First-principles data

An O atom (bonded to 2 In and 1 Ga; 3.16 Å from the defect) at an O vacancy holding one H (charge +1; as H on metal; the missing O was bonded to 3 In; nearest metals In at 2.0 Å, In at 2.2 Å, In at 2.5 Å, Ga at 3.4 Å and In at 3.4 Å) in amorphous In-Ga oxide (In:Ga = 1:1) was studied in LAK on r2SCAN geometries (remark: such values missed their lab check; a learned potential made the glass; the sign means little, as η is near 1), where its quadrupole coupling C_Q of ¹⁷O equals -4.61 MHz.